## 5-layer stack of WS2 in AbA BcB AbA BcB CaC stacking, sites labeled bottom to top, uppercase for anions and lowercase for cations
r2SCAN+rVV10 results
Δz between the facing atomic planes of layers 1 and 2 (bottom layer = 1): 3.129 Å
Δz between the facing atomic planes of layers 2 and 3 (bottom layer = 1): 3.120 Å
Δz between the facing atomic planes of layers 3 and 4 (bottom layer = 1): 3.120 Å
Δz between the facing atomic planes of layers 4 and 5 (bottom layer = 1): 3.128 Å

## 5-layer stack of BN in Ab Bc Ca Ac Ca stacking, sites labeled bottom to top, uppercase for anions and lowercase for cations
rev-vdW-DF2 results
remark: not checked against measurements
Δz between the facing atomic planes of layers 1 and 2 (bottom layer = 1): 3.272 Å
Δz between the facing atomic planes of layers 2 and 3 (bottom layer = 1): 3.262 Å
Δz between the facing atomic planes of layers 3 and 4 (bottom layer = 1): 3.275 Å
Δz between the facing atomic planes of layers 4 and 5 (bottom layer = 1): 3.284 Å

## 5-layer MoS₂ with AbA BcB AbA BaB AcA stacking, sites labeled bottom to top, uppercase for anions and lowercase for cations
LDA results
remark: not checked against measurements
Δz between the facing atomic planes of layers 1 and 2 (bottom layer = 1): 2.893 Å
Δz between the facing atomic planes of layers 2 and 3 (bottom layer = 1): 2.897 Å
Δz between the facing atomic planes of layers 3 and 4 (bottom layer = 1): 2.929 Å
Δz between the facing atomic planes of layers 4 and 5 (bottom layer = 1): 2.895 Å

## few-layer WSe₂ (5 layers, stacked AbA CaC AbA CaC AbA), sites labeled bottom to top, uppercase for anions and lowercase for cations
LDA results
remark: not checked against measurements
Δz between the facing atomic planes of layers 1 and 2 (bottom layer = 1): 3.081 Å
Δz between the facing atomic planes of layers 2 and 3 (bottom layer = 1): 3.088 Å
Δz between the facing atomic planes of layers 3 and 4 (bottom layer = 1): 3.088 Å
Δz between the facing atomic planes of layers 4 and 5 (bottom layer = 1): 3.081 Å